Calculated properties

Crystal & Symmetry & System & Functional & Remark & Result \\
\hline
gaseous Ru(CO)2(tBu-dad) & - & name: dicarbonyl(1,4-di-tert-butyl-1,4-diazabutadiene)ruthenium & binary-encounter-Bethe (BEB) theory on Hartree-Fock orbitals with an ωB97M-V threshold & not checked against measurements; a ground state's spin is unsure & maximum of the total ionization cross section σ$_{ion}$(E) for electron collisions 38.5 Å²; electron impact energy at maximum σ$_{ion}$ 80 eV \\
Ta & Im$\bar{3}$m & freestanding NW (wire axis ∥ [110], D = 1.54 nm), 48 atoms in one repeat length & DFT-r2SCAN & - & bond deficit of the ideal cut normalised to the bulk bond count (r$_{cut}$ = 3.44 Å) 20 %; undercoordinated atom fraction (as cut, before relaxation) 58 % \\
corundum (Al$_2$O$_3$) & - & zinc–hafnium defect pair (Zn$_{\mathrm{Al}}$–Hf$_{\mathrm{Al}}$), most stable geometry for each charge state & DFT-HSE06 & the supercell may bias an open shell's anisotropy; not checked against measurements & minimum eigenvalue of the elastic dipole tensor P(q = -1), electron chemical potential at the VBM (positive for a defect that expands the host) 20.0 eV; intermediate principal value of the elastic dipole tensor (positive = expansive) for charge state -1, Fermi level at the VBM 30.2 eV; maximum eigenvalue of the elastic dipole tensor P$_{ij}$ for q = -1 and E$_F$ = E$_{VBM}$ (positive = expansive) 35.2 eV \\
orthorhombic Hf0.5Zr0.5O2(100) on amorphous SiO2 & - & O atom (bonded to 1 Si at 1.70 Å, 1 Hf at 2.11 Å and 1 Zr at 2.24 Å; 2.4 Å from the defect's centre; 0.4 Å into the orthorhombic Hf0.5Zr0.5O2 from the interface) at an O vacancy with 2 La in place of Zr and Hf beside it (charge 0; 0.8 Å into the orthorhombic Hf0.5Zr0.5O2 from the interface) in a stack & HSE06 ΔSCF & atoms' shifts narrowly missed their lab check; one small model of the interface; the alloy is an ordered stand-in & O 1s chemical shift relative to the same atom in the absence of the defect 0.43 eV \\
the reaction (CH3)2NNH2* → CH3N(CH2)NH2* + H* on Ru(0001) precovered with 1.3 dmpd per nm² & - & 1.59 nm² cell, dmpd: 2,4-dimethylpentadienyl & rev-vdW-DF2 & this method missed its lab check on clean surfaces' barriers & transition-state energy relative to the adsorbed reactant 0.64 eV \\
wurtzite AlN & - & platinum-on-aluminum substitution, charge state -1, S = 1, approximately Cs symmetry & DFT-HSE06 & - & integrated spin density summed over all Al sites 0.10 electrons; integrated spin density summed over all N sites 0.75 electrons; integrated spin density summed over all Pt sites 1.15 electrons \\
hydroxylated α-cristobalite SiO$_2$(101) (single silanols, 4.9 OH/nm²) & - & band of the rock of CH3 bonded to Si (mixed with the antisymmetric Si-C stretch of CH3 bonded to Si; the 3rd highest in wavenumber of 3 such; 2 modes per cell) at the reacting site before the step O-SiMe3* + Sn(NMe2)4 → O-Sn(NMe2)3* + SiMe3(NMe2) (earlier: SiMe3(NMe2) binds at O-H and loses NMe2 as HNMe2), 1.6 nm² per periodic cell & r2SCAN+rVV10 & such values missed their lab check in r2SCAN+rVV10 & ω$_{harm}$ (intensity-weighted mean) 676 cm-1; ν̃_harm with H replaced by ²H 518 cm-1 \\
C–SiH$_3$ bond scission in cyclo[CH(SiH$_3$)CHCHCHCH]* giving (Cp)* + SiH$_3$* on Ni/Si-terminated NiSi(010) (lattice axes b < a < c) & - & - & r2SCAN+rVV10//rev-vdW-DF2 & the same calculation in rev-vdW-DF2 missed its lab check & transition-state energy relative to the adsorbed reactant 1.47 eV; E$_{TS}$ − E(gas-phase reactant) -1.72 eV \\
β-Si3N4(0001) with 6.0 NH2 and 6.0 NH per nm² & - & reaction N-H* + Ta(NtBu)(NEt2)3 → N-Ta(NHtBu)(NEt2)3* (addition across a double bond), 1.50 nm² cell & HSE06-D3(BJ)//r2SCAN+rVV10 & not checked against measurements & energy barrier relative to the adsorbed reactants 1.83 eV; E$_{TS}$ relative to the separated reactants 0.75 eV; reverse activation energy 0.38 eV; overall kinetic barrier (largest E$_{later}$ − E$_{earlier}$ over all pairs of states) 1.83 eV \\
N2 adsorbed on Si-terminated tetragonal WSi2(112) precovered with 14.5 Si per nm² & - & 1.24 nm² cell & r2SCAN+rVV10//rev-vdW-DF2 & the same calculation in rev-vdW-DF2 missed its lab check on clean surfaces; the surface itself rearranges; the layer rearranges into a lower form than its reference; an adsorbed state may be short-lived; the search may have missed a lower arrangement of the layer & energy of adsorption (negative = exothermic) -0.35 eV; change in E$_{ads}$ with respect to the pristine surface (positive = less strongly bound) -0.22 eV \\
monoclinic ZrO$_2$ & - & titanium–fluorine defect pair (Ti$_{\mathrm{Zr}}$–F$_{\mathrm{O}}$), charge 0, spin 1/2, on the O site with 3 Zr at a mean 2.09 Å, about C1 symmetry, nucleus: Ti with 6 O at 2.03 to 2.27 Å and 1 F at 2.14 Å, part of the defect and with the most spin & PBEsol on HSE06 geometries & transition-metal guests' couplings missed their lab check; the orbital term is left out, and may be large & A$_{dip}$(⁴⁷Ti) (A∥ = A$_{iso}$ + 2A_dip) 14.8 MHz \\
zinc-blende SiC & - & manganese interstitial, q = +2, 2S = 5, no scattering by free electrons or holes & HSE06 (partly with r2SCAN force constants) + T-matrix and Boltzmann transport & the same calculation in r2SCAN missed its lab check on dopants that give free carriers; the defect's scattering is probably a little low; leaves out scattering by the defect's spin or reorientation; may not be converged in the phonon mesh & lattice heat conductivity for 1 × 10¹⁷ defects per cubic centimetre at room temperature 539 W/mK; phonon heat conductivity for 1 × 10¹⁸ defects per cubic centimetre at room temperature 524 W/mK; 300 K lattice thermal conductivity at a defect density of 1E19 cm-3 425 W/mK; 300 K lattice thermal conductivity at a defect density of 1E20 cm-3 227 W/mK \\
reaction Cu(hfac)2* → Cu(hfac)* + hfac* on Al-terminated θ-CuAl2(001) precovered with 1.6 CH3CH(CH2)CH3 per nm² & - & 1.83 nm² cell, hfac: hexafluoroacetylacetonate & harmonic transition-state theory on r2SCAN+rVV10//rev-vdW-DF2 & the same calculation in rev-vdW-DF2 missed its lab check on clean surfaces' barriers; the surface itself rearranges; an adsorbed state may be short-lived; it may split as it lands; the layer has a lower arrangement that the search missed; the saddle has no imaginary mode on a rigid slab; may be too fast, as any rise to the separated fragments isn't counted & log10 k$_f$(200 °C) in s⁻¹ 11.7; log10 k$_f$(300 °C) in s⁻¹ 11.8; log10 k$_f$(400 °C) in s⁻¹ 11.9 \\
non-crystalline In–Ga–Zn oxide with [In]:[Ga]:[Zn] = 1:3:6 & - & Zn atom (bonded to 4 O at 1.92 to 1.99 Å), no defects, quench #5 & DFT-r2SCAN & such values missed their lab check; a learned potential made the glass & QCC C_Q for Zn-67 -18.4 MHz; asymmetry parameter of the nuclear quadrupole interaction 0.66 \\
amorphous ternary oxide containing indium and zinc in a mole ratio of 5 to 1 & - & O atom (bonded to 3 In; 2.69 Å from the defect) at interstitial H (charge -1; as H on metal; nearest metals Zn at 1.7 Å, In at 2.2 Å, In at 2.4 Å, Zn at 3.1 Å and In at 3.1 Å) & DFT-r2SCAN & not checked against measurements; a learned potential made the glass; usually not the lowest form at this charge; includes a lasting rearrangement of the glass; without the cell's charged background, about 0.2 eV higher per unit of positive charge; with the core hole its sign may differ & O 1s binding energy shift in the initial-state approximation, relative to the O mean in the pristine film -0.08 eV; ΔE$_B$(O 1s, initial state) with respect to the same site in the defect-free cell 0.03 eV \\
Cr at the Σ13 (431)[-111] symmetric tilt grain boundary in bcc Mo & - & substituting on the most compressed Mo site, one solute atom per 1.01 nm² & DFT-r2SCAN & this method missed its lab check & E$_{seg}$ vs. substitutional solute in bulk Mo (E$_{seg}$ < 0: segregation favored) -0.49 eV \\
non-crystalline In–Ga–Zn oxide with [In]:[Ga]:[Zn] = 1:2:1 & - & O atom (bonded to 1 In, 2 Ga and 1 Zn; 3.51 Å from the defect) at an O vacancy (charge 0; the missing O was bonded to 1 In and 2 Zn; nearest metals Zn at 1.6 Å, In at 1.6 Å, Zn at 1.9 Å, Ga at 3.4 Å and Ga at 3.6 Å) & DFT-r2SCAN & not checked against measurements; a learned potential made the glass; with the core hole its sign may differ & O 1s binding energy shift in the initial-state approximation, relative to the O mean in the pristine film 0.04 eV; ΔE$_B$(O 1s, initial state) with respect to the same site in the defect-free cell -0.17 eV \\
AlH$_2$(acetylacetonate) adsorbed on Al/Ru-terminated RuAl(110) & - & acac: acetylacetonate & detailed balance with unit sticking on r2SCAN+rVV10//rev-vdW-DF2 & the same calculation in rev-vdW-DF2 missed its lab check on binding energies; the slab's lower magnetic state isn't used & log10(k$_{des}$/s⁻¹) at 200 °C -26.7; log10(k$_{des}$/s⁻¹) at 300 °C -19.0; log10(k$_{des}$/s⁻¹) at 400 °C -13.6 \\
gas-phase reaction of Cu(acac)2 with SiHCl$_3$ to form Cu(SiCl$_3$)(acac) and acetylacetone (Hacac) & - & Hacac: acetylacetone (enol), acac: acetylacetonate & PW6B95-D3(BJ)//ωB97X-D3(BJ) & not checked against measurements & enthalpy barrier at 298 K with respect to the free reactants on the doublet potential energy surface 125.8 kJ mol⁻¹ \\
wurtzite GaN & - & vacancy–silicon defect pair (V$_{\mathrm{Ga}}$–Si$_{\mathrm{Ga}}$), overall spin moment 2 μB when the defect charge is 0, 1 μB when it is -1 & r2SCAN + one-dimensional multiphonon theory with HSE06 coupling & the spin is unsure; from an extrapolated curve; such values missed their lab check badly, and real capture can be far faster & electron capture cross section by direct multiphonon emission at room temperature for the defect in charge state 0 3.4e-24 cm² \\
HfZrO4 & Pc & vacancy of O next to a vacancy of Zr, on the O site with 1 Hf + 2 Zr neighbours at a mean 2.11 Å, net spin 1 μB at charge -1 and 0 μB at charge -2 & DFT-HSE06 & one charge is never the lowest (negative U); the carrier changes its orbital on the way; from an extrapolated curve; such barriers missed their lab check, and real ones can be far lower & height of the crossing point above the initial-state minimum in the configuration coordinate diagram, electron capture at q = -1 1.13 eV \\
initially bare rutile GeO2(110), after replacing 1.9 O per nm² by S & - & 1.07 nm² cell & r2SCAN+rVV10 & sensitive to the slab's thickness & E$_{VBM}$ − E$_{vac}$ for the upper half of the slab -7.12 eV; E$_{CBM}$ − E$_{vac}$ for the slab's top half -5.91 eV \\
diamond-cubic Ge & Fd$\bar{3}$m & sulfur–vacancy pair (V$_{\mathrm{Ge}}$–S$_{\mathrm{Ge}}$), at the measured lattice, charge -1, spin 1/2, about Cs symmetry, nucleus: Ge with 4 Ge at 2.45 to 2.46 Å, 4.33 Å from the atom with the most spin, mean of 2 alike & DFT-HSE06 & probably depends on the cell's size; sensitive to the k-mesh; the isotropic part lacks core polarization & isotropic ⁷³Ge hyperfine constant -4.05 MHz; anisotropic ⁷³Ge hyperfine coupling constant b (A∥ = a + 2b) -1.03 MHz \\
aqueous complexation reaction [Pt(C$_2$H$_3$N$_3$)(H$_2$O)$_3$]2+ + C$_2$H$_3$N$_3$ = [Pt(C$_2$H$_3$N$_3$)$_2$(H$_2$O)$_2$]2+ + H$_2$O & - & ligand, in any protonation state: 1,2,4-triazole & ωB97M-V/SMD//B3LYP-D4 with 12 explicit outer waters & this method missed its lab check; the method's mean absolute error on like measurements is 2.5 log units; a structure keeps a stray imaginary mode & log10 of the stability constant at 25 °C 10.5; Δ$_r$G° at 25 °C -59.9 kJ mol⁻¹ \\
rutile TiO$_2$ & - & palladium-on-titanium substitution, overall spin moment 2 μB when the defect charge is +2, 1 μB when it is +1 & HISS & the same atoms are lower as another defect; depends on the cell's size & ΔQ in the one-dimensional configuration coordinate diagram (+2/+1) 2.73 amu^½ Å; largest shift in atomic position between the relaxed +2 and +1 charge states 0.21 Å \\
a-InGaZnO$_4$ with OH coverage of 6.9 nm⁻² & - & Ga atom (in CH3Ga; bonded to C, and to 3 O of the surface) of the adsorbed product of the step O-H* + O-GaMe2* → (O)2GaMe* + CH4 (earlier: GaMe3 binds at O-H and loses Me as CH4), adsorbate coverage of 0.86 per nm² & r2SCAN+rVV10 & one small patch, and a learned potential made the glass; the surface is metastable, as it has a lower form; the product may have lower forms & height h above the top non-H atom of the adsorbate-free slab -0.6 Å \\
α-In$_2$Se$_3$ monolayer & - & at -1% biaxial strain, in a form with sixfold metals and the middle anion off-centre, on the polar form's lattice & DFT-PBEsol & not checked against measurements & total-energy difference E − E(polar) -25.00 meV per 5-atom cell \\
hydroxylated rutile-SnO$_2$(110) carrying 4.7 terminal OH nm⁻² and 4.7 bridging OH nm⁻² & - & reaction O-H* + InMe3 → O-InMe2* + CH4 (first ligand exchange), in-plane supercell area 1.29 nm² & HSE06-D3(BJ)//r2SCAN+rVV10 & r2SCAN+rVV10 missed its lab check on barriers; other bonds change too; sensitive to the slab's thickness & activation barrier relative to the adsorbed state 0.25 eV; transition state energy with respect to the isolated reactants -0.67 eV; activation energy of the reverse reaction starting from the adsorbed products 1.71 eV; effective energy barrier including the desorption step (largest climb from any state to any later state) 0.25 eV \\
regular O atom (as a self-trapping site) near the interface of amorphous HfO2 on amorphous SiO2 & - & d = 1.1 Å from interface 1 into a-HfO$_2$, local coordination 2 × Hf & DFT-HSE06 & one site in one model; this method missed its lab check & effective electron correlation energy, U_eff, of the defect in charge state +1 -0.45 eV \\
zinc-blende GaP & F$\bar{4}$3m & hydrogen–magnesium defect pair (H$_{\mathrm{i}}$–Mg$_{\mathrm{Ga}}$), charge -1, spin 1/2, about Cs symmetry, nucleus: Mg with 1 H at 2.13 Å and 4 P at 2.44 to 2.49 Å, part of the defect, 3.92 Å from the atom with the most spin & DFT-HSE06 & this charge is never the stable one & ²⁵Mg nuclear quadrupole coupling constant 6.02 MHz; nuclear quadrupole coupling asymmetry η 0.20; Voronoi spin population of the atom 0.035 electrons; N$_s$↑ − N$_s$↓ in the atom's PAW sphere 0.003 electrons; integrated p spin density inside the atomic PAW sphere 0.002 electrons; atomic d spin population ρ$_d$ (PAW sphere) 0.003 electrons \\
zinc-blende InP & - & carbon interstitial, neutral defect with 2 unpaired electrons, concentration 1 × 10²⁰ cm⁻³ & r2SCAN + T-matrix and Boltzmann transport & this method missed its lab check; leaves out scattering by the defect's spin or reorientation; rough, as an atom is too loosely held to be harmonic & 200 K lattice thermal conductivity 32.0 W/mK; 400 K lattice thermal conductivity 18.0 W/mK; 600 K lattice thermal conductivity 12.6 W/mK \\
reaction Al(EtCp)(CH3)* → Al(CH3)* + (EtCp)* on Al-terminated NiAl(100) & - & - & harmonic transition-state theory on optB88-vdW//rev-vdW-DF2 & the same calculation in rev-vdW-DF2 missed its lab check on barriers & log10 of the reverse reaction rate per site in s⁻¹ at unit coverages and 300 °C -1.0 \\